crystal, symmetry, case, functional, surface energy [J/m2]
LaMgAl, Imma, (100) surface, r2SCAN, 1.09
WNiIr, Imm2, "(110) surface, no spin", r2SCAN, 2.64
LuMgTl (10-10) surface, P-62m, -, r2SCAN, 1.18
zincblende InSb (100) surface, F-43m, -, r2SCAN, 0.57